Computed values

GaAlAs2 (P-4m2) with Zn on 6.25% of the Ga sites (6.8×10²⁰ cm⁻³), ordered alloy, periodic array of neutral dopants, at the undoped r2SCAN lattice, no spin-orbit coupling by LAK on r2SCAN geometries (remark: the same calculation in HSE06 missed its lab check) -> optical effective mass along c (undoped host with as many holes in rigid bands) 0.498 m_e, optical effective mass perpendicular to c (undoped host with as many holes in rigid bands) 0.499 m_e
the aqueous equilibrium [Ce(H2O)8]³⁺ + C4H5NO4²⁻ ⇌ [Ce(C4H5NO4)(H2O)6]⁺ + 2 H2O, ligand, in any protonation state: iminodiacetate by ωB97M-V/C-PCM//B3LYP-D4 with no outer waters (remark: the same calculation in ωB97M-V/SMD missed its lab check; a structure keeps a stray imaginary mode) -> log10 of the binding constant at 25 °C 32.0